DFT results

Crystal, Symmetry, Case, Functional, Remark, Result
Cl3Sc, "R-3, #148", "atomically thin sheet, 1-layer", PBE+D3(BJ), -, electron affinity (EA) 4.29 eV
(010) AlB3Cr surface, "Cm, #8", thickness t = 5.9 Å, PBE, doubtful, vacuum work function 4.26 eV
cubic Na3SbSe4, -, -, revPBE+D3(BJ), doubtful: it includes the strain energy of another functional's geometry, formation enthalpy -0.74 eV per atom
SnGeO4, Cmmm, "(100) surface, 12.9 Å film", revTPSS, -, calculated min. direct gap 0.998 eV
(11-20) F3Rh surface, "R-3c, #167", thickness t = 4.9 Å, BLYP, -, ionization potential (IP) 6.74 eV
RbLiF2, C2/c, "(001) surface, 3.9 Å film", HSE06@PBE, -, electron affinity (EA) 0.86 eV
rock-salt TiN, Fm-3m, "C substituting for N, 1 in 16", PBEsol, -, N(E) within ~0.4 eV of EF 0.404 states/eV per atom
IrPtNi2Si4, Pm, "Ag substituting for Ni (site 2 of 2), 1 in 8", MACE-MPA-0 (machine-learned potential), -, substitution energy 1.98 eV
ordered Al0.5In0.5GaZnO4, "Pm, #6", -, PBE, -, conduction-band effective mass 0.23 m_0
SSeZr, "P3m1, #156", "neutral vacant S site (Va_S) (site 1 of 3), periodic cell with 36 atoms", HSE06, "doubtful: the moment doesn't fit the electron count, so bands are partly filled on this k-mesh", calculated E_gap (HOMO-LUMO) 0.000 eV; net spin magnetisation per cell 1.489 μB; highest spin moment of any atom 0.143 μB
Ge2PbSi, "R3m, #160", -, PET-OMat-S (machine-learned potential), -, second-order elastic constant C44 21.98 GPa
(11-20) N2SiZn surface, "R3m, #160", thickness t = 4.6 Å, HSE06@PBE, -, ionization potential (IP) 6.56 eV
In2GaP3, P1, -, PET-OMAD-S (machine-learned potential), -, cell volume per atom 23.6 Å^3/atom
NbS2Se2W, "Pm, #6", -, r²SCAN+D3(BJ), -, average distance d_avg from W to the 6 nearest atoms 2.479 Å
N5Sc4Y, "I4/m, #87", -, PET-MAD-S 1.6 (machine-learned potential), -, softest optical mode frequency at q = 0 (negative if unstable) 205.9 1/cm
Al3Ni, Pm-3m, -, PBE, -, B0 111 GPa